DFT results

formula & system & functional & remark & energy to desorb the etch product [eV] \\
\hline
HfO$_{2}$(-111) (monoclinic, fluorinated surface, 18.3 F/nm²) & reaction Hf(NH2)2* + 2 F* → Hf vacancy + HfF2(NH2)2(g) at a top Hf atom (originally bonded to 6 F; already out on the surface, 6.3 Å from its lattice site), on a reconstructed surface, cell area 1.31 nm² & HSE06-D3(BJ)//r2SCAN+rVV10 & not checked against measurements; the surface has many rebuilt forms, and lower ones may exist; the surface is metastable, as it has a lower form & 3.24 \\
(100) HfF$_{4}$ surface & reaction Hf(en)* + 4 F* → Hf vacancy + HfF4(en)(g) (en = ethylenediamine) at a top Hf atom (originally bonded to 6 F), surface area of 1.52 nm² per cell & ωB97M-V//r2SCAN+rVV10 & not checked against measurements & 4.64 \\
CuCl2(001) & reaction Cu(tfac)* + Cl* → Cu vacancy + CuCl(tfac)(g) (tfac = trifluoroacetylacetonate) at a top Cu atom (originally bonded to 4 Cl), 1.67 nm² cell & rev-vdW-DF2//r2SCAN+rVV10 & not checked against measurements; a lower magnetic state may exist; its electronic state is in doubt & 1.43 \\
α-PdCl2(110) & reaction Pd(C2H5)2* → Pd vacancy + Pd(C2H5)2(g) at a top Pd atom (originally bonded to 4 Cl), 1.55 nm² cell & HSE06-D3(BJ)//r2SCAN+rVV10 & not checked against measurements; a state may be metastable & 3.83 \\
β-PbF2(111) & reaction PbI* + F* → Pb vacancy + PbFI(g) at a top Pb atom (originally bonded to 7 F), 1.35 nm² cell & r2SCAN+rVV10 & not checked against measurements; may include a rearrangement of the surface; the vacancy's form may be peculiar to r2SCAN+rVV10 & 2.94 \\
(10-14) MnCl$_{2}$ surface & reaction MnBr* + Cl* → Mn vacancy + MnClBr(g) at a top Mn atom (originally bonded to 5 Cl), surface area of 1.58 nm² per cell & r2SCAN+rVV10 & not checked against measurements & 2.82 \\
(110) NiF$_{2}$ surface & reaction Ni(HCOO)2* → Ni vacancy + Ni(HCOO)2(g) at a top Ni atom (originally bonded to 5 F), surface area of 1.20 nm² per cell & RPBE//r2SCAN+rVV10 & not checked against measurements; another spin state is close in energy & 2.37 \\
β-ZrF4(100) with one added ZrF4 unit & reaction Zr(acnac)3* + F* → ZrF(acnac)3(g) (acnac = 4-iminopent-2-en-2-olate) at the added Zr atom (originally bonded to 6 F), 1.54 nm² cell & r2SCAN+rVV10 & not checked against measurements; a state may be metastable & 3.43 \\
ZnF2(101) & reaction Zn(acac)2* → Zn vacancy + Zn(acac)2(g) at a top Zn atom (originally bonded to 5 F), 1.32 nm² cell & ωB97M-V//r2SCAN+rVV10 & not checked against measurements; a state may be metastable & 3.25 \\
(01-12) surface of α-AlF$_{3}$ at its hexacoordinate site & reaction Al(CH3)* + 2 F* → Al vacancy + AlF2(CH3)(g) at a top Al atom (originally bonded to 6 F), surface area of 1.92 nm² per cell & ωB97M-V//r2SCAN+rVV10 & not checked against measurements & 5.15 \\
(110) MgF$_{2}$ surface & reaction Mg(acnac)2* → Mg vacancy + Mg(acnac)2(g) (acnac = 4-iminopent-2-en-2-olate) at a top Mg atom (originally bonded to 5 F), surface area of 1.58 nm² per cell & rev-vdW-DF2//r2SCAN+rVV10 & not checked against measurements; a state may be metastable & 3.43 \\
chlorinated monoclinic HfO2(-111), with 9.2 Cl per nm² & reaction Hf(NH2)2* + 2 Cl* → Hf vacancy + HfCl2(NH2)2(g) at a top Hf atom (originally bonded to 4 O and 3 Cl), 1.31 nm² cell & RPBE//r2SCAN+rVV10 & not checked against measurements; includes the strain of a crowded layer; may include a rearrangement of the surface & 0.98 \\
(111) CaF$_{2}$ surface & reaction CaI2* → Ca vacancy + CaI2(g) at a top Ca atom (originally bonded to 7 F), surface area of 1.52 nm² per cell & r2SCAN+rVV10 & not checked against measurements; a state may be metastable & 6.14 \\
amorphous HfOF2 & reaction HfH4* → Hf vacancy + HfH4(g) at a top Hf atom (originally bonded to 6 F), 1.39 nm² cell & RPBE//r2SCAN+rVV10 & not checked against measurements; one site of one small amorphous model & 2.80 \\
fluorinated bixbyite In2O3(111), with 3.4 F per nm² & reaction InI3* → In vacancy + InI3(g) at a top In atom (originally bonded to 3 O and 3 F), 1.78 nm² cell & r2SCAN+rVV10 & not checked against measurements; a state may be metastable & 5.07 \\
W(110) + adatom & reaction W(CO)4* → W(CO)4(g) at the added W atom (originally bonded to 4 W), surface area of 1.77 nm² per cell & r2SCAN+rVV10 & not checked against measurements; a state may be metastable & 7.25 \\
(10-10) LaCl$_{3}$ surface & reaction La(Me2amd)3* → La vacancy + La(Me2amd)3(g) (Me2amd = N,N'-dimethylacetamidinate) at a top La atom (originally bonded to 8 Cl), surface area of 1.96 nm² per cell & ωB97M-V//r2SCAN+rVV10 & not checked against measurements; a state may be metastable & 4.64 \\
ScF$_{3}$ (100) facet at its site of sixfold coordination & reaction Sc(NMe2)* + 2 F* → Sc vacancy + ScF2(NMe2)(g) at a top Sc atom (originally bonded to 6 F), surface area of 1.62 nm² per cell & HSE06-D3(BJ)//r2SCAN+rVV10 & not checked against measurements; includes a rearrangement of the surface; the vacancy's form may be peculiar to r2SCAN+rVV10 & 5.08 \\
(111) SrF$_{2}$ surface & reaction SrBr* + F* → Sr vacancy + SrFBr(g) at a top Sr atom (originally bonded to 7 F), surface area of 1.29 nm² per cell & ωB97M-V//r2SCAN+rVV10 & not checked against measurements & 6.72 \\
(110) CuCl surface & reaction Cu(Me2amd)* → Cu vacancy + Cu(Me2amd)(g) (Me2amd = N,N'-dimethylacetamidinate) at a top Cu atom (originally bonded to 3 Cl), surface area of 1.60 nm² per cell & r2SCAN+rVV10 & not checked against measurements; the whole slab distorted, so it may not be the real surface & 4.06 \\
a-Al$_{2}$O$_{3}$ surface, no adsorbates & reaction AlCl3(CO)* + 3 H* (on O) → Al vacancy holding 3 H + AlCl3(CO)(g) at a top Al atom (originally bonded to 3 O), surface area of 1.11 nm² per cell & HSE06-D3(BJ)//r2SCAN+rVV10 & not checked against measurements; a state may be metastable; one patch of a glass that a learned potential made & 2.93 \\
fivefold site of GaF$_{3}$(01-12) & reaction Ga(dmae)2* + F* → Ga vacancy + GaF(dmae)2(g) (dmae = 2-dimethylaminoethoxide) at a top Ga atom (originally bonded to 5 F), surface area of 2.01 nm² per cell & rev-vdW-DF2//r2SCAN+rVV10 & not checked against measurements; a state may be metastable & 4.77 \\
Fe(110) + adatom & reaction Fe(CH3COO)2* → Fe(CH3COO)2(g) at the added Fe atom (originally bonded to 4 Fe), surface area of 1.44 nm² per cell & rev-vdW-DF2//r2SCAN+rVV10 & not checked against measurements; a state may be metastable; its electronic state is in doubt & 4.03 \\
(111) CdF$_{2}$ surface & reaction CdCl2* → Cd vacancy + CdCl2(g) at a top Cd atom (originally bonded to 7 F), surface area of 1.50 nm² per cell & rev-vdW-DF2//r2SCAN+rVV10 & not checked against measurements & 3.65 \\
(001) SnF$_{4}$ surface & reaction Sn(NMe3)* + 4 F* → Sn vacancy + SnF4(NMe3)(g) at a top Sn atom (originally bonded to 6 F), surface area of 1.65 nm² per cell & RPBE//r2SCAN+rVV10 & not checked against measurements & 1.50 \\
FeCl2(10-14) & reaction Fe(hfac)* + Cl* → Fe vacancy + FeCl(hfac)(g) at a top Fe atom (originally bonded to 5 Cl), 1.50 nm² cell & rev-vdW-DF2//r2SCAN+rVV10 & not checked against measurements; includes a rearrangement of the surface; its electronic state is in doubt; the vacancy's form may be peculiar to r2SCAN+rVV10 & 0.74 \\
bare CoO(100) surface & reaction CoCl2(CO)2* + 2 H* (on O) → Co vacancy holding 2 H + CoCl2(CO)2(g) at a top Co atom (originally bonded to 5 O), surface area of 1.42 nm² per cell & r2SCAN+rVV10 & not checked against measurements; a state is an ion pair, not a neutral adsorbed molecule; a state may be metastable; a structure isn't fully relaxed; another spin state is close in energy; its electronic state is in doubt & 3.11 \\
bare (111) facet of bixbyite-structured Y$_{2}$O$_{3}$ & reaction YCl3(THF)* + 3 H* (on O) → Y vacancy holding 3 H + YCl3(THF)(g) at a top Y atom (originally bonded to 5 O), surface area of 1.94 nm² per cell & r2SCAN+rVV10 & not checked against measurements; a state may be metastable & 6.64 \\
rutile SnO$_{2}$(110) fluorinated to a coverage of 9.3 F atoms/nm² & reaction Sn(NH3)* + 4 F* → Sn vacancy + SnF4(NH3)(g) at a top Sn atom (originally bonded to 5 O and 1 F), surface area of 1.29 nm² per cell & HSE06-D3(BJ)//r2SCAN+rVV10 & not checked against measurements; a state may be metastable; sensitive to the slab's thickness & 5.45 \\
bare CaO(100) & reaction Ca(tfac)2* + 2 H* (on O) → Ca vacancy holding 2 H + Ca(tfac)2(g) (tfac = trifluoroacetylacetonate) at a top Ca atom (originally bonded to 5 O), 1.37 nm² cell & RPBE//r2SCAN+rVV10 & not checked against measurements & 1.37 \\